Simulation summary

## Sc3Se [Pnma], La substituting for Sc (14-fold site), 1 in 24
DFT-r2SCAN results
density of states within about 0.4 eV of the Fermi level: 0.960 states/eV per atom

## InAlBSb3 [Cm], (010) surface, 8.3 Å film
DFT-PBEsol results
electron affinity: 4.41 eV

## dinickel silicide (Ni2Si) [No. 129], (100) facet, 15.3 Å thick layer
DFT-PBEsol results
surface energy: 2.12 J/m2

## (11-20)-oriented ZnInAsSe surface [No. 160], 12.5 Å thick layer
HISS results
calculated smallest direct gap: 2.047 eV

## Mg4Pt5Cu [P4/mmm], (101) surface, 11.6 Å film
DFT-r2SCAN results
surface energy: 1.89 J/m2

## ScZrTaO6 [No. 102], neutral V_Ta, supercell size: 36 atoms, reference: pure elements
DFT-PBEsol results
defect formation energy: 18.11 eV

## LaY14Zr [No. 123], neutral V_Y (site 2 of 5), periodic cell with 32 atoms
DFT-HSE06 results
density of states within about 0.4 eV of the Fermi level: 1.378 states/eV per atom

## zircon-type scandium vanadate [No. 141], Li_V, 1 of 8 replaced
DFT-r2SCAN results
net spin moment of the cell: 4 μB
largest spin moment on one atom: 0.803 μB